Simulation summary

Within PBE+U, Cd4Mn2O7 [Cmce] is found to have a net spin moment of 0.0 μ_B/atom.
Within DFT-r2SCAN, Ru3HgC [Pm-3m, #221] (uniaxial [110] strain of -1%) (remark: doubtful) is found to have a net spin moment of 0.4 μ_B/atom.
gadolinium cuprate [I4/mmm, #139] (+3% equibiaxial strain in (001), other strain components zero) was studied in DFT-PBE, where its net spin moment equals 2.0 μ_B/atom.
Within RPBE, VCo3N [Pm-3m, #221] (+0.5% biaxial strain parallel to (001)) is found to have a net spin moment of 1.0 μ_B/atom.
CaNiSi2O6 [C2/c] (-1% uniaxial strain along [001]) was studied in DFT-PBE, where its net spin moment equals 0.2 μ_B/atom.
Within DFT-r2SCAN, a two-dimensional structure of cobalt dichloride (-1.5% uniaxial strain along the shortest lattice vector) is found to have a net spin moment of 1.0 μ_B/atom.
Within DFT-PBE, Fe3Ni4Hg [Pmmm, #47] (+1.6% equibiaxial strain in (001), other strain components zero) is found to have a net spin moment of 1.3 μ_B/atom.
Within vdW-DF, MnFePd6 [P4/mmm] (on the lattice of MnFeNi6) is found to have a net spin moment of 1.0 μ_B/atom.
MnFe2Pt4Ni5 [Pmm2] was studied in DFT-r2SCAN, where its net spin moment equals 1.3 μ_B/atom.
Mn2PBr [P3m1, #156] was studied in rev-vdW-DF2, where its net spin moment equals 0.0 μ_B/atom.
KFeTe2 [C2/c, #15] (+3% equibiaxial strain in (010), other strain components zero) was studied in DFT-PBEsol, where its net spin moment equals 0.0 μ_B/atom.
Within DFT-PBE, Ni2TlSb [Cmc21, #36] is found to have a net spin moment of 0.0 μ_B/atom.